Simulation summary

A (0001)-oriented film of Co (≈10 Å thick, Co → Al substitution at the outermost Co sites) was studied in DFT-PBEsol, where its net magnetization equals 0.85 μB/atom.
the Fe-Pt-Ni compound FePt4Ni3 [P-4m2] was studied in WC, where its net magnetization equals 0.74 μB/atom.